Computed values

Q: What does r2SCAN ΔSCF on r2SCAN+rVV10 geometries give for an O atom (in CHO2; bonded to C, and to La of the surface; accepting an H bond from O) of the adsorbed product of the step OH* + HCOOH → O2CH* + H2O on hydroxylated hexagonal La2O3(0001), with 10.0 OH per nm² (coverage 0.83 per nm²) (remark: its lab check passed, but had no case like this; one of several forms of this termination; the surface is metastable, as it has a lower form; the substrate's O line converged slowly; the product may have lower forms; a little less sure, as it converged slowly)?
A: The O 1s binding energy shift relative to the substrate peak is 3.82 eV and the final-state relaxation term in BE(O 1s) − BE(substrate O 1s) is 1.60 eV.

Task: estimate the r2SCAN ΔSCF result for an Al–Zr defect pair (Al_In–Zr_In) in bixbyite indium oxide in Ia3̄ (charge +1, on the In site with 6 O at 2.18 Å and the In site with 6 O at 2.13 to 2.23 Å, atom: O with 1 Al at 2.03 Å, 1 Zr at 2.08 Å and 2 In at 2.30 to 2.32 Å, 2.0 Å from the defect) (remark: such values missed their lab check).
Answer: EB(O 1s) − EB(O 1s, perfect crystal) 0.39 eV, initial-state O 1s binding-energy shift with respect to the pristine crystal 0.25 eV and final-state term of the O 1s CLS (referenced to the defect-free bulk) 0.14 eV

Task: estimate the PBEsol ΔSCF on HSE06 geometries result for an O atom (bonded to 2 Al at 1.76 to 1.86 Å and 1 Ga at 2.12 Å; 2.5 Å from the defect's centre; 1.2 Å into the amorphous Al2O3 from the interface) at interstitial H (charge -1; 1.1 Å into the amorphous Al2O3 from the interface) in a stack of amorphous Al₂O₃ on (2̄01) β-Ga₂O₃ (remark: atoms' shifts narrowly missed their lab check; one small model of the interface; the glass has partly ordered; includes this model's interface dipole).
Answer: core-level O 1s binding-energy shift relative to the mean line inside the β-Ga₂O₃ without the defect -0.59 eV, initial-state part of the O 1s shift (relative to the mean line inside the β-Ga2O3 without the defect) -1.11 eV and final-state (screening) part of the O 1s shift (relative to the mean line inside the β-Ga2O3 without the defect) 0.52 eV

Q: What does r2SCAN ΔSCF on r2SCAN+rVV10 geometries give for an O atom (bonded to P and In of the surface) of reacted RuO4 (split into O3Ru (on In and P) and O (on In and P)) on pristine InP(110) (areal coverage of 0.68 per square nanometer) (remark: not checked against measurements; other products may be lower)?
A: The O 1s binding energy shift relative to O bonded to Ru in gas-phase RuO₄ is -3.07 eV, the initial-state term of ΔEB(O 1s) relative to O attached to Ru in RuO₄ gas is -1.94 eV and the final-state component ΔE_final of the O 1s shift from O bonded to Ru in RuO₄ gas is -1.13 eV.

Task: estimate the LAK ΔSCF on r2SCAN geometries result for the O atom (of those within 4 Å) whose 1s level changes most at an O vacancy holding one H (charge +1) in amorphous In-Zn-O with In:Zn = 2:1 (remark: not checked against measurements; a learned potential made the glass; without the cell's charged background, about 0.2 eV higher per unit of positive charge; some sites aren't minima in HSE06; some sites include a lasting rearrangement of the glass).
Answer: O 1s ⟨ΔEb⟩ over 24 sites (zero at the mean O binding energy of the film without defects) 0.18 eV, O 1s core-level binding energy shift relative to the O average in the defect-free film (minimum over 24 sites) -0.54 eV, O 1s core-level binding energy shift relative to the O average in the defect-free film (maximum over 24 sites) 0.73 eV, site-averaged O 1s CLS in 3-fold indium coordination (6 sites, site BE minus mean O BE in the defect-free film) -0.02 eV, O 1s core-level binding energy shift relative to the O average in the defect-free film, averaged over the 6 sites bonded to 3 In and 1 Zn 0.37 eV and site-averaged O 1s CLS in 4-fold indium coordination (7 sites, site BE minus mean O BE in the defect-free film) 0.35 eV

Q: What does HSE06 ΔSCF on r2SCAN+rVV10 geometries give for an O atom (bonded to H and C, and to Al of the surface) of intact adsorbed EtOH on clean amorphous Al₂O₃ surface (areal coverage of 0.90 per square nanometer) (remark: not checked against measurements; one small patch, and a learned potential made the glass; at best metastable, as a reacted form is lower)?
A: The O 1s binding energy shift referenced to O bonded to H and C in gaseous ethanol is 1.78 eV.

Q: What does r2SCAN ΔSCF on HSE06 geometries give for an O atom (bonded to 3 Hf at 1.95 to 2.78 Å; 2.6 Å from the defect's centre; 7.2 Å into the amorphous HfO2 from the interface) at an O vacancy (charge +2; 5.3 Å into the amorphous HfO2 from the interface) in a stack of HfO2 on Si(001) (remark: atoms' shifts narrowly missed their lab check; one small model of the interface; includes a wider rearrangement of the stack; atoms move off their sites; the defect has rebonded away from its first site; not converged with the cell's size)?
A: The EB(O 1s, with defect) − EB(O 1s, same atom without defect) is 0.65 eV.

Task: estimate the HSE06 ΔSCF on r2SCAN+rVV10 geometries result for an O atom (bonded to 2 H, and to Si of the surface) of intact adsorbed H2O on clean p(2×2)-reconstructed Si₀.₅Ge₀.₅(100) surface with asymmetric dimers (areal coverage of 0.82 per square nanometer) (remark: not checked against measurements; one random arrangement of the alloy).
Answer: O 1s core-level shift with respect to O bound to 2 H atoms in gaseous H₂O -0.05 eV